At the r²SCAN+rVV10 level, the band of the Pt-C stretch of CH3 bonded to two Mo and Pt (mixed with the Pt-C stretch of CH3 bonded to Pt; one mode per cell) at the reacting site after the step Pt(MeCp)Me3 → Pt(MeCp)Me2* + Me* on clean Mo(110) (lateral cell size 1.1 nm²) (remark: such values missed their lab check in r2SCAN+rVV10; other bonds also changed, which the equation doesn't show; the product may have lower forms) shows an ω_harm of 499 cm-1 and a harmonic frequency with H replaced by D of 454 cm-1.
According to r²SCAN+rVV10, (0001)-oriented wurtzite Al0.67Sc0.33N between shorted (110)-oriented molybdenum electrodes (8 cation planes thick, ordered alloy with zigzag chains of the rarer cation, at +2% biaxial strain, bcc Mo strained to fit the film, abrupt single-domain model, planes counted from the interface that the polarization points away from) (remark: not checked against measurements; the electrode is strained by up to 5.7%) has a local cation–anion polar displacement normal to the interface at cation plane 7 of 0.44 Å and a local cation–anion polar displacement normal to the interface at cation plane 8 of 0.46 Å.
At the PBEsol on HSE06 geometries level, a pair made of magnesium incorporated on the aluminum sublattice and zinc incorporated on the aluminum sublattice (MgAl–ZnAl) in 2H-aluminium nitride (charge -1, spin 1/2, about Cs symmetry, nucleus: Al with 4 N at 1.86 to 1.90 Å, 1.86 Å from the atom with the most spin, mean of 2 alike) shows a ²⁷Al CQ of 3.32 MHz and a net unpaired spin inside the atomic Voronoi polyhedron of 0.001 electrons.
At the r²SCAN with HSE06 band edges level, substitutional Ru on the Dy site in cubic dysprosium oxide (at the 8a Wyckoff position with 6 O nearest neighbours, average distance 2.28 Å) (remark: not converged with the cell's size; less sure for a partly filled d or f shell; a charge may not be stable; an unsure finite-size correction; the carriers may be the host's own; the host's gap may be too narrow) shows an E(3+/4+) - E_VBM of 0.03 eV and an E_CBM - E(3+/4+) of 5.42 eV.
According to r2SCAN, an O atom (bonded to 3 In and 1 Ga; 3.10 Å from the defect) at an O vacancy holding one H (charge +1; as H on metal; the missing O was bonded to 1 In and 2 Ga; nearest metals Ga at 1.6 Å, Ga at 2.8 Å, In at 2.8 Å, In at 2.9 Å and Zn at 3.2 Å) in amorphous In-Ga-Zn-O (In:Ga:Zn = 1:2:1) (remark: not checked against measurements; a learned potential made the glass; without the cell's charged background, about 0.2 eV higher per unit of positive charge; with the core hole its sign may differ) has an initial-state chemical shift of the O 1s binding energy from its mean in the defect-free film of 0.05 eV and an initial-state O 1s core-level binding energy shift relative to the same atom in the defect-free structure of 0.04 eV.
At the harmonic transition-state theory on optB88-vdW//rev-vdW-DF2 level, the surface step Rh(CH2CHCH2)(CO)2* + O* → Rh(CO)2* + CH2CHCH2O* on an Rh(111) slab carrying 7.9 preadsorbed O atoms per nm² (simulation cell of 1.01 nm² in the surface plane) (remark: the same calculation in rev-vdW-DF2 missed its lab check on clean surfaces' barriers; the layer rearranges into a higher form than its reference, and a lower one may exist; the barrier may be too high, as the path starts above the reactants' lowest state; the search may have missed a lower arrangement of the layer; the barrier may be too low, as DFT didn't follow the whole path; DFT didn't follow the whole path; may be too fast, as any rise to the separated fragments isn't counted) shows a log10 of the forward rate constant in s⁻¹ at 200 °C, per site at unit coverages of -8.2, a log10 of the forward rate constant in s⁻¹ at 300 °C, per site at unit coverages of -4.2 and a log10 of the forward rate constant in s⁻¹ at 400 °C, per site at unit coverages of -1.4.
According to HSE06, monoclinic (P21/c) Hf0.5Zr0.5O2 with Sr on 6.25% of the cation sites and Nb on 12.5% of the cation sites (stress-free, one quasi-random Hf13Zr13Nb4Sr2O64 cell) (remark: not checked against measurements) has a pseudocubic lattice parameter, shortest axis of 5.156 Å, an intermediate pseudocubic lattice constant of 5.201 Å and a longest pseudocubic axis of 5.321 Å.
According to DD-RSH-CAM, a phosphorus interstitial defect (P_{i}) in Al8SbAs7 (F-43m) (atomically ordered alloy) (remark: a lower state may be missing; the guest may have taken a host atom's site; a charge may not be stable; a further charge may be stable; this method missed its lab check) has a highest stable defect charge state of 3 e.
At the r²SCAN-D4/SMD//B3LYP-D4 level, the aqueous cleavage of the B-O bond of B(OH)F-OSi(OH)3 (a cluster model of borosilicate glass) by HF2⁻ with NH4⁺ (microsolvated by 3 additional H2O, c(preassociated etchant) = 1 mol/L, competing associative path, not the lowest path found) (remark: this method missed its lab check) shows a largest free energy barrier at 25 °C measured from the reactants or any preceding minimum of 49.9 kJ mol⁻¹.
At the HSE06 on r²SCAN+rVV10 geometries level, Y in place of Hf at the 180° domain wall on (010) in polar orthorhombic (Pca21) Hf0.5Zr0.5O2 (with the tetragonal pattern kept and the polar layers in register, cations ordered in planes that alternate along c, at -1% biaxial strain across the polar axis, charge -1, defect at (0, 0, 0) of the non-polar parent's cell, one defect per 53 Å² of wall) (remark: not checked against measurements; the wall slides freely from some places; the wall is held partway through a step, so it depends on the defects' spacing; uncorrected for its images' field, which can attract the wall) shows an E_bind (defect–wall, positive when attractive) of 0.210 eV.
According to HSE06, an Al atom (bonded to 4 O at 1.71 to 1.86 Å; 1.9 Å from the defect's centre; 0.4 Å into the amorphous InGa3Zn2O8 from the interface) at N on O's site with added H (charge +6; 1.6 Å into the amorphous InGa3Zn2O8 from the interface) in a stack of amorphous Al2O3 on amorphous InGa3Zn2O8 (remark: one small model of the interface; includes a wider rearrangement of the stack; an unsure alignment) has an IAO-derived net atomic charge q(Al) in the ground state of 1.33 e.
At the RPBE on rescaled r²SCAN geometries level, a bromine interstitial defect (Br_{i}) in trinickel aluminide (Pm-3m) (minimum-energy Br site, 6 Ni in the coordination shell, Ni dislodged from host lattice sites, Br2 as source gas) (remark: not checked against measurements; run without spin, though r2SCAN would give the crystal moments; the small cell strains the interstitial, raising its energy) shows a dissolution energy neglecting zero-point vibrations of 5.53 eV and a zero-point-corrected dissolution energy (zero-point term from r²SCAN) of 5.57 eV.